First-principles data

Calculations on the (110) surface of cubic VAl10 intermetallic (space group Fd-3m) (terminated by 5 Al over 2 Al and, on the other side, terminated by VAl5 over 5 Al) with r²SCAN yield an averaged surface energy E_surf of 1.30 J/m^2 and a mean surface stress (f_xx + f_yy)/2 (tension positive) of 1.3 N/m.
Calculations on Ge on the Si site (GeSi) in monoclinic AgGeSiP3 (space group Cm) (at the chemical potential limit most favorable to the defect) with r2SCAN with HSE06 band edges yield a defect formation energy at the valence band maximum (q = 0) of 0.15 eV, a defect formation energy at the valence band maximum (q = -1) of 1.07 eV and a defect formation energy at the valence band maximum (q = -2) of 1.64 eV.
With r²SCAN, we obtain for the (111) surface of cubic HoIn3 intermetallic (space group Pm-3m) (terminated by HoIn3 over HoIn3) a displacement of surface holmium atoms away from the middle of the slab of -0.13 Å and a displacement of surface indium atoms away from the middle of the slab of 0.22 Å.
With r²SCAN, we obtain for the (11-20) surface of BaGe7P12 (space group R-3) (ending in half a plane of BaGe over P) a depth of empty surface states below the conduction band minimum of 1.13 eV and a half the trace of the surface stress tensor (tensile positive) of 0.8 N/m.
Calculations on a F-on-Se substitution (FSe) in cubic copper tantalum niobium selenide (Cu6TaNbSe8) (space group F-43m) (16e Wyckoff site, (x, y, z) = (0.12, 0.12, 0.12)) with r2SCAN with HSE06 band edges yield an unpaired-spin count for q = +1 of 0.00, an unpaired-spin count for q = 0 of 1 and an unpaired-spin count for q = -1 of 0.00.
Calculations on a neutral Sn vacancy in Ti2Sn3 (space group Cmce) (site 8e at 0.25 0.02 0.25, Sn-rich) with r²SCAN yield an E_form of 1.26 eV.
With r²SCAN, we obtain for rhombohedral AgNi(SO4)2 (space group R-3) a V/N of 11.4 Å^3/atom.
Calculations on C on O's site next to F on O's site in α-quartz SiO2 (space group P3221) with r²SCAN (remark: C_O–F_O(+1) has rearranged away from the named sites) yield a metastable charge-state transition level (2+/1+) referenced to the VBM of -0.11 eV.